Task: estimate the DFT (r2SCAN) result for the substitutional Ni-F pair (both on Cu sites) in Cu (space group Fm-3m) (supercell of 108 sites, pair 3.00 Å apart on sites 2.53 Å apart, no host atom adjacent to both).
Answer: change in total relaxation volume on association of the two defects 0.2 Å3, maximum host-atom displacement 0.09 Å, net Bader charge of nickel -0.05 e, shortest Ni-Cu interatomic distance 2.50 Å, displacement of Ni from the ideal lattice site 0.03 Å and net Bader charge of fluorine -0.75 e

Q: What does DFT (r2SCAN) give for the substitutional Al-P pair (both on Mo sites) in Mo (space group Im-3m) (supercell of 108 sites, pair 2.90 Å apart on sites 2.73 Å apart, no host atom adjacent to both)?
A: The change in total relaxation volume on association of the two defects is 0.8 Å3, the maximum host-atom displacement is 0.06 Å, the net Bader charge of aluminum is 1.04 e, the shortest Al-Mo interatomic distance is 2.75 Å, the displacement of Al from the ideal lattice site is 0.02 Å and the net Bader charge of phosphorus is -1.04 e.

Task: estimate the DFT (r2SCAN) result for a pair of substitutional titanium atoms on the Al sublattice of RuAl (space group Pm-3m) (CsCl prototype, 108-site cell, d_pair = 3.06 Å, d_sites = 2.98 Å, 4 host atoms neighboring both defects).
Answer: change in total relaxation volume on association of the two defects 0.1 Å3, maximum host-atom displacement 0.03 Å, net Bader charge of titanium 1.46 e, shortest Ti-Ru interatomic distance 2.59 Å and displacement of Ti from the ideal lattice site 0.04 Å

Task: estimate the DFT (r2SCAN) result for the Ti-Ti pair (Ti on Co's site) in Co (space group Fm-3m) (108-site supercell, 4.98 Å apart, on lattice sites 4.97 Å apart, sharing 1 host neighbour, parallel moments).
Answer: change in total relaxation volume on association of the two defects -0.2 Å3, maximum host-atom displacement 0.06 Å, net Bader charge of titanium 1.32 e, shortest Ti-Co interatomic distance 2.49 Å and displacement of Ti from the ideal lattice site 0.01 Å

Task: estimate the DFT (r2SCAN) result for the C_i–P_Ru defect pair in Ru (space group P63/mmc) (4.55 Å pair in a 96-site cell, 1 host atom common to both first shells, C–Ru coordination number 6).
Answer: change in total relaxation volume on association of the two defects -0.2 Å3, maximum host-atom displacement 0.20 Å, net Bader charge of carbon -0.83 e, shortest C-Ru interatomic distance 1.97 Å, net Bader charge of phosphorus -0.34 e and shortest P-Ru interatomic distance 2.53 Å